Calculated properties

According to r2SCAN, Al substituting for Hg (site 2 of 2) in MgCdHgS3 in P3m1 (1 in 6) has an a-axis length of 4.123 Å, a unit cell dimension c of 19.98 Å, an average distance from the dopant site to its 4 nearest neighbors of 2.274 Å and a relative change in volume per atom of -0.665 %.
According to r2SCAN, Li substituting for Cd in Cu2CdGeSe4 in Pc (1 in 4) has an a-axis length of 6.622 Å, a lattice parameter b of 6.963 Å, a unit cell dimension c of 10.30 Å, an average distance from the dopant site to its 4 nearest neighbors of 2.531 Å and a relative change in volume per atom of -1.470 %.